Calculated properties

Formula; Symmetry; Case; Method; Remark; Highest spin moment of any atom [Bohr magnetons]
MoZnInF6; P312; neutral indium interstitial, 27-atom simulation cell; PBEsol; -; 1.908
Cd4FeOSe4; I-4; (100) surface, 4.5 Å film; r2SCAN; -; 3.675
TaRu3Co2Al4; Amm2; -; BEEF-vdW; doubtful; 0.219
tetragonal BaTiO3; P4mm; neutral vacancy on the oxygen sublattice (next to 1 Ti), 30-atom simulation cell; r2SCAN+rVV10; -; 0.249
(110) Hf2ZrCo3 surface; P4/mmm; 8.8 Å slab; HSE12s; doubtful; 1.829
Mn3N; P-6m2; (11-20) surface, 5.1 Å film; HSE06; doubtful: the result may owe much to the strain of another method's geometry; 4.230
Ca3CrN3; Cmcm; neutral vacancy on the nitrogen sublattice (site 2 of 2), 28-atom simulation cell; HSE06; doubtful: differences from other cells or methods may come from unequal k-meshes, smearings or other settings; 2.107
CrPO5; P4/n; sheet, 1 layer; r2SCAN+rVV10; -; 0.870